DFT results

We ran PBEsol on trigonal CoNiIn (space group P3m1, #156) and found that its magnetic moment is 0.37 μB per atom.

When CoNi3SiGe3 (space group Pm) (+4.5% shear strain between [100] and [010]) is calculated with WC, the density of states within about 0.2 eV of the Fermi level is 0.301 states/eV per atom.

We ran MS2 on tetragonal Sn5S2SeTe2 (space group I4mm, #107) (on the lattice of Pb5S2SeTe2) and found that its hole mass (harmonic mean over directions) is 0.449 m_e.

We ran PBE on tetragonal Ca4BiSbO (space group I4mm, #107) and found that its electron effective mass is 0.21 electron masses.

When Ag2GeO3 (space group Pmmn) is calculated with PBEsol (remark: doubtful), the density of states within about 0.4 eV of the Fermi level is 0.117 states/eV per atom.

When monoclinic GeSiO4 (space group P21/c, #14) is calculated with r²SCAN, the static dielectric constant is 17.4.

When hexagonal ZrNbN2 (space group P-6m2, #187) (+3.6% uniaxial strain along [11-20], other dimensions held) is calculated with LDA, the density of states within about 0.2 eV of the Fermi level is 0.440 states/eV per atom and the mean Fermi velocity is 4.047 10⁵ m/s.

We ran HSEsol on a sheet of In2TeSe (remark: doubtful) and found that its ionization energy is 5.93 eV.